Computed values

## CoBa₂O₄(100) (Pnma), O (out of BaO) termination above Ba (out of BaO) and Ba
r2SCAN+U results
energy of filled surface states above the top of the valence band: 0.24 eV
azimuthally averaged tensile surface stress: 0.3 N/m

## H-type lanthanum disilicate(100) (P1̄), O termination above Si, O, LaO, La, 6 O, LaSi, 2 Si and O
r²SCAN results
energy of filled surface states above the top of the valence band: 0.50 eV
energy of the lowest unoccupied surface state below the CBM: 0.19 eV
azimuthally averaged tensile surface stress: 1.4 N/m

## SrHf(AsO4)2 (C2/m), (101) surface, ending in 2 O over 2 O and As
r²SCAN results
energy of filled surface states above the top of the valence band: 0.43 eV
azimuthally averaged tensile surface stress: 1.5 N/m

## nordenskiöldine (CaSnB₂O₆), (011̄2) surface, half a plane of O termination above B, O, half a plane of O and CaSn
r²SCAN results
energy of filled surface states above the top of the valence band: 0.33 eV
energy of the lowest unoccupied surface state below the CBM: 0.19 eV
azimuthally averaged tensile surface stress: 0.5 N/m

## zircon-type ZrSiO₄(101), Zr termination above 2 O
r²SCAN results
energy of filled surface states above the top of the valence band: 0.70 eV
energy of the lowest unoccupied surface state below the CBM: 0.20 eV
azimuthally averaged tensile surface stress: 0.0 N/m

## IrSbP(010) (P2₁/c), P termination above Sb
r²SCAN results
energy of filled surface states above the top of the valence band: 0.43 eV
energy of the lowest unoccupied surface state below the CBM: 0.34 eV
azimuthally averaged tensile surface stress: 0.3 N/m

## CeK₃P₂S₈(100) (P2₁/c), P termination above 2 S
r2SCAN+rVV10 results
energy of filled surface states above the top of the valence band: 0.15 eV
azimuthally averaged tensile surface stress: 0.4 N/m

## NbSn₂MnO₈(100) (Cmmm), 2 O termination above MnSn₂NbO₄
r2SCAN+U results
energy of filled surface states above the top of the valence band: 0.47 eV
azimuthally averaged tensile surface stress: 0.2 N/m

## rubidium tetrafluoroberyllate(010) (Pnma), F termination above Rb₂BeF₂
r²SCAN results
energy of filled surface states above the top of the valence band: 0.51 eV
energy of the lowest unoccupied surface state below the CBM: 0.59 eV
azimuthally averaged tensile surface stress: 0.0 N/m

## TlMoO₆P(111) (Fddd), O termination above O and TlO
r²SCAN results
energy of filled surface states above the top of the valence band: 0.17 eV
azimuthally averaged tensile surface stress: 0.1 N/m

## VIn₂O₅(100) (Pna2₁), 2 O termination above InV
r2SCAN+U results
energy of filled surface states above the top of the valence band: 0.22 eV
azimuthally averaged tensile surface stress: 1.5 N/m

## orthorhombic scandium molybdate(100), O termination above O and MoO
r²SCAN results
energy of filled surface states above the top of the valence band: 0.28 eV
azimuthally averaged tensile surface stress: 0.6 N/m